monoclinic Fe1 Sc2 Si2 [C2/m]
functional: r2SCAN meta-GGA
ρ: 4.08 g/cm^3
decomposition energy (negative if stable): -6 meV/atom
total DOS at the Fermi energy: 0.39 per eV per atom